1. near-interface N dangling-bond defect (N bonded to two Si) with additional Cl in Si4O5N2/Si(001), depth in a-Si4O5N2 = 4.5 Å, relative to interface 2: HISS (remark: one site in one model; the site was built around H, so may be tight; a lower structure may be missing; not checked against measurements) energy of the passivation reaction with respect to free Cl2 molecules, for a Fermi level at the center of the Si bandgap (negative values exothermic) -0.41 eV, energy of passivation by HCl with elimination of 1/2 H2 (EF midway between the Si VBM and CBM, negative if exothermic) 0.61 eV
2. threefold-coordinated Ge defect (bonded to three Ge) to which Cl is added, near the interface of GeO2 on (001)-oriented Ge, 1.5 angstroms inside the germanium from interface 2: HSE (remark: one site in one model; the site was built around H, so may be tight; a lower structure may be missing; not checked against measurements) energy of the passivation reaction with respect to free Cl2 molecules, for a Fermi level at the center of the Ge bandgap (negative values exothermic) -1.02 eV, energy of passivation by HCl with elimination of 1/2 H2 (EF midway between the Ge VBM and CBM, negative if exothermic) -0.04 eV
3. an In dangling bond (backed by two P and one O) with added Cl near the interface of Al2O3 on In-terminated InP(001), 0.3 Å into the InP from interface 2, the lower cation-terminated (001) face of InP against Al2O3: HISS (remark: one site in one model; the defect moves or rebonds away from this site; the site was built around H, so may be tight; a lower structure may be missing; the passivant also bonds to other atoms; not checked against measurements) passivation energy ΔE_pass w.r.t. molecular Cl2 at EF − E_VBM = Eg/2 in InP (< 0 if exothermic) -1.54 eV, passivation reaction energy (negative if exothermic) from HCl, releasing 1/2 H2, Fermi level at mid-gap of InP -0.53 eV
4. Cl at a regular Si–Si bond near the interface of SiO2 on Si0.75Ge0.25(001) held at the Si lattice constant by strain, at a depth of 1.6 Å in the Si0.75Ge0.25 from interface 1: r²SCAN (remark: one site in one model; the passivant doesn't stay bonded at the defect; its depth differs with its charge; not checked against measurements) passivation energy ΔE_pass w.r.t. molecular Cl2 at EF − E_VBM = Eg/2 in Si0.75Ge0.25 (< 0 if exothermic) -0.57 eV, passivation reaction energy (negative if exothermic) from HCl, releasing 1/2 H2, Fermi level at mid-gap of Si0.75Ge0.25 0.40 eV
5. SiO2 on pseudomorphic Si0.5Ge0.5(001) with the in-plane lattice constant of Si, Si dangling bond (backed by two Si and one Ge, a centre of the Pb family) with added Cl near the interface, at a depth of 0.9 Å in the Si0.5Ge0.5 from interface 1: HISS (remark: one site in one model; the site was built around H, so may be tight; a lower structure may be missing; not checked against measurements) passivation energy ΔE_pass w.r.t. molecular Cl2 at EF − E_VBM = Eg/2 in Si0.5Ge0.5 (< 0 if exothermic) -2.65 eV, passivation reaction energy (negative if exothermic) from HCl, releasing 1/2 H2, Fermi level at mid-gap of Si0.5Ge0.5 -1.64 eV